Calculated properties

compound	space group	system	method	remark	result
clean Pt(111)	-	surface Pt atom (bonded to 9 Pt, and to In of the adsorbate; level with the adsorbate-free surface's top heavy atom; one of 3 alike) beside reacted InMe3 (split into CH3In (on Pt) and 2 × CH3 (on Pt)), surface coverage 0.94 nm⁻²	RPBE ΔSCF on r2SCAN+rVV10 geometries	its lab check passed, but had no case like this; other products may be lower	core-level Pt 4f7/2 binding energy (from the Fermi level, calibrated to one measured line) 70.98 eV; core-level Pt 4f7/2 binding-energy shift (relative to the substrate's own line) -0.08 eV
MoC	P-6m2	Ta diffusing by the vacancy mechanism, substituting for Mo, as a complex with a vacant Mo site	DFT (r2SCAN)	this method missed its lab check	activation energy of diffusion at a fixed vacancy concentration 2.82 eV
Rh(111)/Pca2_1-Hf0.5Zr0.5O2(111)/Rh(111) junction in short circuit	-	6 cation planes thick, ordered alloy, fcc Rh strained to fit the film, abrupt single-domain model, polarization counted from cubic fluorite, with 1/2 N added for each outermost cation at its top interface, at the bottom electrode	PBEsol with a finer k-mesh on r2SCAN+rVV10 geometries	the same calculation in r2SCAN+rVV10 missed its lab check; includes any change in the interface's bonding	change in the electron barrier on polarization switching (pointing away from the electrode minus toward it) -0.07 eV
alpha-Al2O3	R-3c	Ge on Al's site next to Ge on Al's site, charge +1, spin 1/2, about C3 symmetry, nucleus: Ge with 3 O at 1.89 Å, part of the defect and with the most spin	r2SCAN on HSE06 geometries	this charge is never the stable one; the isotropic part lacks core polarization	isotropic ⁷³Ge hyperfine coupling a -1524 MHz; axial ⁷³Ge hyperfine coupling b (A∥ = a + 2b) -4.06 MHz
cleavage of the Si–O bond by aqueous OH⁻ in the SiF3-OSiH3 cluster model of SiO2	-	4 extra explicit H2O, [etchant] = 1 M, associative pathway	PBE0-D3(BJ)/SMD//B3LYP-D4	this method missed its lab check; no saddle was found, so a constrained structure stands in for it; in ωB97M-V/SMD it lies below a neighboring minimum, so is no barrier from that side	Gibbs energy of the first transition state relative to the separated reactants (Si-O forms and H transfer, 25 °C) 32.6 kJ/mol
thermal ALD of NiAl on Al-terminated NiAl(100) from NiCp(NO), then Al(CH3)3, then H2	-	doses: 10 Pa for 2 s then 100 Pa for 10 s then 100 Pa for 10 s, with 5 s purges	a mean-field microkinetic model on r2SCAN+rVV10//rev-vdW-DF2 (worse than guessing on published processes)	this model missed its lab check; growth from the precursor alone may be false; the precursor already loosens a ligand as it lands; the model has no sink for the precursor's carbon, so any that stays limits growth; saturation is unsure, as dense layers rebuild the surface; no growth of NiAl, with solid AlN favoured; that may be false, as this functional puts deposition too far uphill; the co-reactant alone keeps depositing its own metal; not yet steady	net Al growth per cycle (300 °C) 0.093 atoms/nm²; net Ni growth per cycle (300 °C) 0.00 atoms/nm²
diamond cubic Si	Fd-3m	Sb_{Si}–Si_{i} pair, magnetic moment 0 μB in charge state +1 and 1 μB in charge state 0, metastable configuration in charge states +1 and 0	HISS	such values missed their lab check	vertical emission energy if radiative (electron capture at charge +1) 0.21 eV; vertical photoionization energy (electron release from charge 0) 0.36 eV; vertical emission energy if radiative (hole capture at charge 0) 1.05 eV; vertical photoionization energy (hole release from charge +1) 1.20 eV
O_i near the a-Al2O3/a-SiO2 interface	-	within amorphous SiO2, 5.5 Å off interface 1, attached to 2 Si in charge state q = +1, to 2 Si in charge state q = -2	TASK	one site in one model; includes a wider rearrangement of the stack; the defect moves or rebonds away from this site; not converged with the cell's size; its depth differs with its charge; the same calculation in HSE06 missed its lab check	transition level above valence band of amorphous Al2O3 (0/-2) 0.51 eV
reaction Rh(acac)(cod)* → Rh(cyclo[CH2CH2CHCHCH2CHCHCH])(acac)* + H* on Rh(111) precovered with 5.7 CO per nm²	-	1.57 nm² cell, acac: acetylacetonate, cod: 1,5-cyclooctadiene	harmonic transition-state theory on r2SCAN+rVV10//rev-vdW-DF2	the same calculation in rev-vdW-DF2 missed its lab check on clean surfaces' barriers; the slab's lower magnetic state isn't used; may be too fast, as any rise to the separated fragments isn't counted	log10 of the forward rate constant in s⁻¹ (200 °C) 6.8; log10 of the forward rate constant in s⁻¹ (300 °C) 7.8; log10 of the forward rate constant in s⁻¹ (400 °C) 8.6
clean Al(111) surface after addition of 3.6 F/nm²	-	recoil ejection of AlF from the surface, recoil of 4.942 eV along the outward normal given to the entire AlF group with the ligands it shares with neighbours, 8 Al–Al and 1 F–Al surface bonds, Al 3.72 Å beneath the top atom, cell area 0.83 nm², 0 K, one trajectory	r2SCAN molecular dynamics	-	largest displacement in the slab (as the AlF comes clear) 1.27 Å
amorphous In-Ga oxide (In:Ga = 1:2)	-	O atom (bonded to 2 In and 1 Ga; 3.97 Å from the defect) at an O vacancy (charge +2; the missing O was bonded to 2 In and 1 Ga; nearest metals In at 2.1 Å, Ga at 2.2 Å, In at 2.5 Å, In at 2.9 Å and In at 3.1 Å)	DFT (r2SCAN)	not checked against measurements; a learned potential made the glass; includes a lasting rearrangement of the glass; without the cell's charged background, about 0.2 eV higher per unit of positive charge; with the core hole its sign may differ	initial-state O 1s binding-energy shift (relative to its element's mean in the defect-free film) -0.25 eV; initial-state O 1s binding-energy shift (relative to the same atom without the defect) -0.20 eV
wurtzite GaN	P63mc	P on N's site next to interstitial F, net spin 0 μB at charge +1 and 1 μB at charge 0	DD-r2SCAN	one charge is never the lowest (negative U); one vibration describes it poorly; such values missed their lab check	Huang Rhys factor (charge +1, from the geometry of charge 0) 66; effective phonon energy (charge +1, along the +1/0 configuration coordinate) 23 meV; Huang Rhys factor (charge 0, from the geometry of charge +1) 66; effective phonon energy (charge 0, along the +1/0 configuration coordinate) 31 meV